1. Cu3Au-type MnZn₃, spins alternating (111) planes: RPBE electronic DOS in a window of about ±0.4 eV centered on the Fermi energy 0.678 states/eV per atom, highest spin magnetic moment among all atomic sites 2.791 Bohr magnetons [expt.: MnZn3 (α): ordered moment = 2.5 μB (for Mn, neutron diffraction)]